DFT results

1. orthorhombic iron diantimonide (#58): DFT (PBEsol) formation energy -0.10 eV/atom; vs experiment: formation enthalpy -15.1 kJ/mol (298 K)
2. GaAlAsBi (R3m), (11-20) surface, 8.4 Å film: PBE+D4 (remark: doubtful: it includes the strain energy of another functional's geometry) surface energy 0.55 J/m2
3. AgSi4 (Fmmm), (100) surface, 7.4 Å film: vdW-DF-cx work function 4.35 eV
4. monoclinic NbWSn2S8 (#8), nanosheet, 1L: PBE+D3(BJ) formation energy -0.44 eV/atom
5. tetragonal MgCdGe2P4 (#82): HSE06+D3(BJ) calculated band gap 2.17 eV
6. LiMnAs (P4/nmm), neutral Mn vacancy, 24-atom cell, from the pure elements: DFT (PBEsol) formation energy 1.12 eV
7. HfTaSe4, nanosheet: DFT (PBE) density of states within about 0.4 eV of the Fermi level 0.372 states/eV per atom
8. trigonal Sn4SSe7 (#156), I(Se) (site 5 of 7), substituted fraction x = 1/21: optB88-vdW (remark: doubtful) net spin moment of the cell 0.001 μB, largest spin moment on one atom 0.000 μB
9. tetragonal BaNi2P2 (#139), (100) surface plane, slab thickness = 4.0 Å: vdW-DF-C09 density of states within about 0.2 eV of the Fermi level 0.490 states/eV per atom
10. Na3LiI4 (Pm-3m): SevenNet-0 (machine-learned potential) (remark: doubtful: the cell and its end members may not have kept one structure) energy of mixing from NaI and LiI in the Fm-3m structure 14.72 meV/atom
11. 3R-MoS2 (R3m), sheet, 2 layers: LDA (VWN) hole mass (harmonic mean over directions) 0.983 m_e
12. monoclinic CaGa4O7 (#15), V(Ga) (q = 0) (site 2 of 2), periodic cell with 24 atoms: DFT (PBE) mean outward shift of the defect site's first shell of neighbours 0.202 Å, largest shift of a host atom 0.497 Å
13. Hf4CN3 (Pm-3m): DFT (r2SCAN) transverse speed of sound in a polycrystal 3.671 km/s, elastic Debye temperature 531.7 K
14. vacancy-ordered double perovskite cesium zirconium iodide, (111) surface plane, slab thickness = 6.7 Å: MACE-MPA-0 (machine-learned potential) surface energy 0.03 J/m2
15. GeCu2O4 (I-42m), (101) surface, 4.1 Å film: DFT (PBE) surface energy 0.47 J/m2
16. monoclinic Ga5AlN6 (#8): DFT (PBE) formation energy -0.65 eV/atom
17. Sc3Al, (111)-oriented film, thickness ~10 Å, Mg replacing the outermost Sc atoms: DFT (PBEsol) mean distance to the nearest neighbour 3.007 Å, height between the outermost atoms 7.740 Å, distance from a replaced site to the nearest atom of the rest of the film 3.097 Å
18. trigonal Mg3Zn5O8 (#156), La(Mg) (site 1 of 3), substituted fraction x = 1/9: vdW-DF-cx (remark: doubtful: it includes the strain energy of another functional's geometry) substitution energy 0.14 eV
19. orthorhombic Li9Bi2Sb (#71), (001) surface plane, slab thickness = 21.0 Å: BLYP electron affinity 2.92 eV
20. rhombohedral Ga4C3 (#166): DFT (PBEsol) formation energy 0.50 eV/atom
21. tetragonal calcium tungsten oxide (#88), (001) surface plane, slab thickness = 8.6 Å: HSE06@PBE electron affinity 3.05 eV
22. Al2GeSiO7 (Cm), (010) surface, 3.9 Å film: DFT (PBEsol) surface energy 2.18 J/m2
23. rhombohedral GST124 (#160), nanosheet, 1L: DFT (r2SCAN) (remark: doubtful) ionization energy 4.69 eV
24. monoclinic HfSSe (#11), nanosheet, 1L: PBE+D3(BJ) electron affinity 5.03 eV